{"compound": "ScAuTe3", "space_group": "Cmc21", "method": "r2SCAN+D3(BJ)", "density [g/cm³]": 7.532, "mean distance to the nearest neighbour [Å]": 2.757, "lattice constant a [Å]": 3.999, "lattice constant b [Å]": 20.62, "lattice constant c [Å]": 6.681, "mean distance from the Au site to its 4 nearest neighbours [Å]": 2.740}
{"compound": "Pt7Ga", "space_group": "Fm-3m", "method": "r2SCAN", "density [g/cm³]": 19.69, "mean distance to the nearest neighbour [Å]": 2.776, "lattice constant a [Å]": 7.853, "mean distance from the Pt site to its 12 nearest neighbours [Å]": 2.776}
{"compound": "Ga3Pt2", "space_group": "P-3m1", "method": "r2SCAN", "density [g/cm³]": 12.17, "mean distance to the nearest neighbour [Å]": 2.525, "lattice constant a [Å]": 4.244, "lattice constant c [Å]": 5.244, "mean distance from the Ga site to its first shell of neighbours [Å]": 2.775, "measured": "a = 4.22, c = 5.17 Å (D5_13)"}
{"compound": "Na3InI6", "space_group": "R-3", "method": "r2SCAN", "density [g/cm³]": 4.121, "mean distance to the nearest neighbour [Å]": 3.019, "lattice constant a [Å]": 7.941, "lattice constant c [Å]": 20.92, "mean distance from I to its 4 nearest neighbours [Å]": 3.156}
{"compound": "CaCdO2", "space_group": "R-3m", "method": "r2SCAN", "density [g/cm³]": 5.688, "mean distance to the nearest neighbour [Å]": 2.376, "lattice constant a [Å]": 3.393, "lattice constant c [Å]": 16.20, "mean distance from the Ca site to its 6 nearest neighbours [Å]": 2.372}
{"compound": "V2W", "space_group": "I4/mmm", "method": "r2SCAN", "density [g/cm³]": 11.24, "mean distance to the nearest neighbour [Å]": 2.629, "lattice constant a [Å]": 3.046, "lattice constant c [Å]": 9.096, "mean distance from the V site to its 14 nearest neighbours [Å]": 2.808}
{"compound": "AlRh2Ni", "space_group": "P4/mmm", "method": "PBEsol", "density [g/cm³]": 9.633, "mean distance to the nearest neighbour [Å]": 2.538, "mean distance from Rh to its 12 nearest neighbours [Å]": 2.653}
{"compound": "RuCu2Al3", "space_group": "P-3m1", "method": "r2SCAN", "density [g/cm³]": 6.567, "mean distance to the nearest neighbour [Å]": 2.534, "lattice constant a [Å]": 4.163, "lattice constant c [Å]": 5.207, "mean distance from the Ru site to its 8 nearest neighbours [Å]": 2.575}
{"compound": "Ca3In2O6", "space_group": "I4/mmm", "method": "r2SCAN", "density [g/cm³]": 4.649, "mean distance to the nearest neighbour [Å]": 2.119, "lattice constant a [Å]": 4.058, "lattice constant c [Å]": 19.34, "mean distance from the In site to its 5 nearest neighbours [Å]": 2.067}
{"compound": "BaZn2Ge2", "space_group": "Fmmm", "method": "r2SCAN", "density [g/cm³]": 6.354, "mean distance to the nearest neighbour [Å]": 2.780, "lattice constant a [Å]": 6.428, "lattice constant b [Å]": 6.429, "lattice constant c [Å]": 10.46, "mean distance from the Ba site to its 16 nearest neighbours [Å]": 3.465}
{"compound": "CoNi3Te8", "space_group": "R-3", "method": "r2SCAN", "density [g/cm³]": 8.076, "mean distance to the nearest neighbour [Å]": 2.596, "lattice constant a [Å]": 8.974, "lattice constant c [Å]": 11.11, "mean distance from Ni to its 6 nearest neighbours [Å]": 2.640, "mean distance from Co to its 6 nearest neighbours [Å]": 2.581}
{"compound": "KTaAs2", "space_group": "I-42d", "method": "r2SCAN", "density [g/cm³]": 4.558, "mean distance to the nearest neighbour [Å]": 2.678, "lattice constant a [Å]": 7.133, "lattice constant c [Å]": 10.60, "mean distance from the As site to its 2 nearest neighbours [Å]": 2.443}
{"compound": "MgAuPdZn", "space_group": "F-43m", "method": "r2SCAN", "density [g/cm³]": 10.51, "mean distance to the nearest neighbour [Å]": 2.722, "lattice constant a [Å]": 6.287, "mean distance from the Au site to its 8 nearest neighbours [Å]": 2.722}
{"compound": "LuCoF6", "space_group": "R-3", "method": "PBEsol", "density [g/cm³]": 4.671, "mean distance to the nearest neighbour [Å]": 1.939, "lattice constant a [Å]": 5.533, "lattice constant c [Å]": 13.99, "mean distance from the Co site to its 6 nearest neighbours [Å]": 1.913}
{"compound": "Hf2TaSi6", "space_group": "C222", "method": "r2SCAN", "density [g/cm³]": 8.465, "mean distance to the nearest neighbour [Å]": 2.619, "lattice constant a [Å]": 4.859, "lattice constant b [Å]": 8.472, "lattice constant c [Å]": 6.733, "mean distance from the Ta site to its 10 nearest neighbours [Å]": 2.747}
{"compound": "BaMgC2N4", "space_group": "P2/m", "method": "HSE06", "density [g/cm³]": 3.349, "mean distance to the nearest neighbour [Å]": 1.531, "mean distance from Mg to its 6 nearest neighbours [Å]": 2.311, "mean distance from Ba to its 6 nearest neighbours [Å]": 2.740}